Calculated properties

compound; space group; case; theory; lowest zone-center optical phonon frequency (negative if imaginary) [cm^-1]
BaGeAs2O8; C2/m; -0.5% biaxial strain in the (001) plane; DFT (r2SCAN); 68.28